Simulation summary

We ran r2SCAN+rVV10//rev-vdW-DF2 on the reaction Mo(N(CH3)2)4* → Mo(CH3NCH2)(N(CH3)2)3* + H* on Si-terminated tetragonal MoSi2(112) (remark: this method puts whole depositions too far uphill) and found that its reaction energy (each species adsorbed separately) is -1.87 eV. We ran rev-vdW-DF2//r2SCAN+rVV10 on the reaction O-H* + MoCl5 → O-MoCl4* + HCl at a full inhibitor layer of (3-aminopropyl)triethoxysilane (bound by APTES + H* → SiC7H18NO2* + C2H6O; 1.4 per nm²) on amorphous SiO2 with 4.1 OH per nm² (1.45 nm² cell) (remark: not checked against measurements; one patch of a glass that a learned potential made; the slab has a lower form) and found that its reaction energy (from the separated reactants to the adsorbed products) is 0.25 eV. When the reaction Ru(CO)3(tmm·H)* + H2 → Ru(CO)2(tmm·H)(H2)* + CO on hydroxylated monoclinic ZrO2(-111), with 4.5 bridging OH per nm², carrying the product of O-H* + Ru(tmm)(CO)3 → O-Ru(CO)3(tmm·H)* (cell footprint 1.33 nm²) is calculated with HSE06-D3(BJ)//r2SCAN+rVV10 (remark: not checked against measurements), the reaction energy (from the separated reactants to the adsorbed products) is 0.53 eV, the reaction energy (from the separated reactants to the separated products) is 0.96 eV and the desorption energy of the gaseous product is 0.44 eV. When the reaction Si-C + HF → Si-F + H-C of one molecule with one Si-C bond in hydrogenated a-SiC containing 42 atom % H (Si₄₀C₄₄H₆₀ supercell) (on average for 3 bonds taken as representative) is calculated with rev-vdW-DF2 on r2SCAN+rVV10 geometries (remark: the same calculation in r2SCAN+rVV10 missed its lab check on reaction energies; the glass is a bond-switching model), the reaction energy (from the free gas and the empty glass, negative if favourable) is -0.11 eV. When the reaction Si-O + HCl → Si-Cl + H-O of one molecule with one Si-O bond in Si₃₆O₇₅H₆ model of amorphous SiO₂ with a 1:6 OH-to-Si ratio (for cleavage of one 1.61 Å bond selected for a low transition-state energy, where the attacked Si has 4 O neighbors and the departing O has 2 Si neighbors, with an Si–O–Si angle of 140°) is calculated with PBE0-D3(BJ) on r2SCAN+rVV10 geometries (remark: the same calculation in r2SCAN+rVV10 missed its lab check on reaction energies; the glass is a bond-switching model), the reaction energy (from the free gas and the empty glass, negative if favourable) is 0.28 eV. We ran RPBE//rev-vdW-DF2 on the dissociation of cyclo[CH₂CH₂CH₂CHCHCH]* into chd* and H* on the Ni(111) surface (chd: 1,3-cyclohexadiene) (remark: not checked against measurements) and found that its reaction energy (each species adsorbed separately) is 0.13 eV. We ran r2SCAN+rVV10//rev-vdW-DF2 on CH₃OH* → CH₃* + OH* on CO-precovered Rh(111) (6.0 CO/nm²) (1.01 nm² of surface per periodic cell) (remark: not checked against measurements; the slab's lower magnetic state isn't used) and found that its reaction energy (each species adsorbed separately) is 0.08 eV. When the reaction Me-amd* + O* → CH3NC(CH3)NCH2* + OH* on Ru(10-15) (Me-amd: N,N'-dimethylacetamidinate) is calculated with optB88-vdW//rev-vdW-DF2 (remark: not checked against measurements), the reaction energy (each species adsorbed separately) is 0.27 eV. When the reaction Co(cyclo[CCHCHCHCH])(Cp)* → Co(Cp)* + cyclo[CCHCHCHCH]* on Co(0001) is calculated with RPBE//rev-vdW-DF2 (remark: this method puts whole depositions too far uphill), the reaction energy (each species adsorbed separately) is 0.47 eV. We ran RPBE//rev-vdW-DF2 on NiSi(111), Ni/Si-terminated: cyclo[C(CH₂CH₃)(SiH)CHCHCHCH]* → cyclo[C(CH₂CH₃)(Si)CHCHCHCH]* + H* (remark: not checked against measurements; the surface itself rearranges) and found that its reaction energy (each species adsorbed separately) is -0.32 eV. When the reaction N-H* + CoCp2 → N-Co(C5H5)* + CpH (first ligand exchange) on β-Si₃N₄(0001) terminated with 6.0 NH₂ and 6.0 NH groups per nm² (cell cross-section 1.50 nm² parallel to the surface) is calculated with rev-vdW-DF2//r2SCAN+rVV10 (remark: not checked against measurements; its electronic state is in doubt), the reaction energy (from the separated reactants to the separated products) is 1.68 eV, the reaction energy (from the separated reactants to the separated products, at the best site found) is 1.54 eV and the desorption energy of the gaseous product is 0.50 eV. We ran r2SCAN on r2SCAN+rVV10 geometries on the reaction Si-N + NH3 → Si-NH2 + H-N of one molecule with one Si-N bond in SiBCN (amorphous, 8 at% H, model formula Si₂₈B₂₄N₅₄C₈H₁₀) (a single typical 1.75 Å bond between the attacked Si (bound to 4 N) and the leaving N (bound to 3 Si, angles to the bond 99° and 125°)) (remark: the same calculation in r2SCAN+rVV10 missed its lab check on reaction energies; the glass is a bond-switching model; this glass's gap and easiest reactions may be those of defects; the attacked bond doesn't fully break; the search may have missed a lower form) and found that its reaction energy (from the free gas and the empty glass, negative if favourable) is 4.04 eV. We ran rev-vdW-DF2 on r2SCAN+rVV10 geometries on the reaction Si-H + CH3OH → Si-OCH3 + H2 of one molecule with one Si-H bond in amorphous hydrogenated silicon nitride (SiN:H) with 20 atomic percent hydrogen (simulation cell Si₄₄N₆₂H₂₆) (lowest among the bonds of this kind examined) (remark: the same calculation in r2SCAN+rVV10 missed its lab check on reaction energies; the glass is a bond-switching model) and found that its reaction energy (from the free gas and the empty glass, with the by-product removed to the gas, negative if favourable) is -1.49 eV. We ran HSE06-D3(BJ)//r2SCAN+rVV10 on the reaction Cl* + H* → HCl(g) (recombinative desorption) at the two atoms of one dimer (Si-Cl and Si-H) on otherwise H-covered Si(001)-2×1, with one As atom in the nearest like top site that isn't bonded to the site (no H on As, 2.36 nm² cell) (remark: not checked against measurements) and found that its reaction energy (to the separated products) is 3.00 eV, its reaction energy (to the adsorbed products, before desorption) is 2.66 eV and its desorption energy of the gaseous product is 0.33 eV. We ran RPBE//rev-vdW-DF2 on the surface step RhCl(PF₃)₂* + AlCl₃* → Rh(PF₃)₂* + AlCl₄* on the Al/Rh-terminated (110) face of RhAl (remark: this method puts whole depositions too far uphill) and found that its reaction energy (each species adsorbed separately) is -0.55 eV. We ran r2SCAN+rVV10//rev-vdW-DF2 on CH₃CH* → CH₃C* + H* on the Si-terminated CoSi₂(111) surface (remark: not checked against measurements) and found that its reaction energy (each species adsorbed separately) is 0.60 eV. We ran optB88-vdW//rev-vdW-DF2 on the reaction CH3C(CH2)CH2* → CH3C(CH)CH2* + H* on Al-terminated Al3Ta(110) (remark: not checked against measurements) and found that its reaction energy (each species adsorbed separately) is 1.19 eV. When the reaction Si-O + H2O → Si-OH + H-O of one molecule with one Si-O bond in La₂Si₂O₇ glass (on average for 3 bonds taken as representative) is calculated with r2SCAN+rVV10 (remark: this method missed its lab check on reaction energies; a learned potential made the glass; the search is unsure in glasses with a metal; at some sites the attacked bond doesn't fully break), the reaction energy (from the free gas and the empty glass, negative if favourable) is 0.28 eV. When Mo(CH₂CHCH₂)₃(CH₂CHCH)* → Mo(CH₂CHCH₂)₃* + CH₂CHCH* on Mo(110) is calculated with rev-vdW-DF2 (remark: this method puts whole depositions too far uphill), the reaction energy (each species adsorbed separately) is -0.34 eV. We ran optB88-vdW//rev-vdW-DF2 on the reaction Ru(C6H6)(chd)* → Ru(cyclo[CH2CHCHCHCHCH])(C6H6)* + H* on Ru/Si-terminated CsCl-type RuSi(110) (chd: 1,3-cyclohexadiene) (remark: this method puts whole depositions too far uphill) and found that its reaction energy (each species adsorbed separately) is -0.46 eV. When the reaction RuCp2 → C10H9Ru* + H* (by C-H scission, and then H2O leaves to the gas, taking the surface's OH with it; RuCp2 = bis(cyclopentadienyl)ruthenium) on Cu2O(100) with 5.6 bridging OH per nm² (a model of copper's native oxide) (1.43 nm² cell) is calculated with optB88-vdW//r2SCAN+rVV10 (remark: not checked against measurements), the reaction energy (from the separated reactants to the separated products) is -0.30 eV. We ran rev-vdW-DF2 on the splitting of surface-bound SiH₂OCH(CH₂N(CH₃)₂)(CH₃) into surface-bound SiHOCH(CH₂N(CH₃)₂)(CH₃) and one hydrogen adatom on the Ni-terminated (100) face of δ-phase Ni₂Si (unit cell with b < a < c) (remark: not checked against measurements) and found that its reaction energy (each species adsorbed separately) is 0.31 eV. When the reaction Ru(EtCp)(dmpd) → Ru(dmpd)* + EtCp* (Ru(EtCp)(dmpd) = (2,4-dimethylpentadienyl)(ethylcyclopentadienyl)ruthenium) on pristine W(110) (cell footprint 1.13 nm²) is calculated with r2SCAN+rVV10 (remark: not checked against measurements), the reaction energy (from the separated reactants to the adsorbed products, with the surface annealed) is -5.02 eV. When the reaction Cl* + H* → HCl(g) (recombinative desorption; both atoms leave one Si atom) with both atoms from the first of two neighbouring top atoms that aren't dimerised (SiH-Cl and SiH-H) on Si(001)-2×1:H (otherwise fully H-covered) at −3.0% in-plane strain (cell cross-section 2.22 nm² parallel to the surface) is calculated with rev-vdW-DF2//r2SCAN+rVV10 (remark: not checked against measurements), the reaction energy (to the separated products) is 2.11 eV, the reaction energy (to the adsorbed products, before desorption) is 1.85 eV and the desorption energy of the gaseous product is 0.26 eV. When the ligand transfer O* + NbCl5 → O-NbCl4* + Cl*, which hands Cl to a top Mo atom (originally bonded to 6 O) on clean α-MoO₃(010) surface (simulation cell with a 1.29 nm² cross-section parallel to the surface) is calculated with r2SCAN+rVV10 (remark: not checked against measurements; other bonds change too; the slab may be too thin), the reaction energy (from the separated reactants to the product, at the best site found) is 0.30 eV. We ran r2SCAN+rVV10//rev-vdW-DF2 on the elementary step Al(CH₃)₂Cl* → Al(CH₃)Cl* + CH₃* on NiAl(110) with mixed Al/Ni termination (remark: this method puts whole depositions too far uphill) and found that its reaction energy (each species adsorbed separately) is -0.17 eV. We ran HSE06-D3(BJ)//r2SCAN+rVV10 on the reaction O-H* + MoO2Br2 → O-MoO2Br* + HBr on amorphous Ta₂O₅ surface with an OH density of 4.7 nm⁻² (cell footprint 1.27 nm²) (remark: not checked against measurements; one patch of a glass that a learned potential made; the product isn't quite the equation's; the slab has a lower form) and found that its reaction energy (from the separated reactants to the adsorbed products) is -1.36 eV and its reaction energy (from the separated reactants to the separated products) is -1.20 eV. When Mo(NH₃)F₅* → Mo(NH₂)F₅* + H* on the Mo/N-terminated β-Mo₂N(001) surface is calculated with optB88-vdW//rev-vdW-DF2 (remark: this method puts whole depositions too far uphill), the reaction energy (each species adsorbed separately) is 0.01 eV. We ran r2SCAN+rVV10//rev-vdW-DF2 on *CHC(O)O → *CHCO + *O over Cu(111) (remark: not checked against measurements) and found that its reaction energy (each species adsorbed separately) is -0.01 eV. When the reaction Cl* + H* → HCl(g) (recombinative desorption) at two neighbouring rebonded atoms at a step's foot (Ge-Cl and Ge-H) on otherwise uncovered (2×1) Si(001) with SB steps in the rebonded configuration (cell cross-section 4.73 nm² parallel to the surface) is calculated with RPBE//r2SCAN+rVV10 (remark: not checked against measurements; a structure isn't fully relaxed; the steps were kept buckled, though a level form with spins is lower in some methods), the reaction energy (to the separated products) is 1.47 eV. We ran RPBE//rev-vdW-DF2 on the elementary step RuF₅* + AlH₂* → RuF₄* + AlH₂F* on Al-terminated RuAl(100) (remark: this method puts whole depositions too far uphill) and found that its reaction energy (each species adsorbed separately) is -1.99 eV. We ran rev-vdW-DF2//r2SCAN+rVV10 on the reaction MoOCl4 → MoOCl3* + Cl* at a full inhibitor layer of acetylacetone (enol) (bound by Hacac → C5H7O2* + ½ H2; 3.4 per nm²), less one molecule per cell, on clean (100)-oriented TiN surface (cell footprint 1.78 nm²) (remark: not checked against measurements; its electronic state is in doubt) and found that its reaction energy (from the separated reactants to the adsorbed products) is -2.34 eV.